With LAK on r²SCAN geometries, we obtain for an In atom (bonded to 5 O; 2.39 Å from the defect) at an O vacancy (charge 0; the missing O was bonded to 2 In and 2 Ga; nearest metals Ga at 1.7 Å, In at 1.8 Å, In at 2.4 Å, Ga at 2.5 Å and In at 3.3 Å) in amorphous InGaZnO4 of low density (5.53 g/cm³) (remark: such values missed their lab check, which had only other elements; a learned potential made the glass) a ¹¹⁵In NMR quadrupolar coupling parameter C_Q of 302 MHz.